Calculated properties

V_O + H near the interface of a-ZrO2 on a-SiO2, within non-crystalline ZrO2, 0.3 Å from interface no. 1 | HISS (remark: one site in one model; the passivant doesn't stay bonded at the defect; includes a wider rearrangement of the stack; the same calculation in HSE06 missed its lab check) | (+3/+1) charge transition level above the VBM of amorphous ZrO2 3.25 eV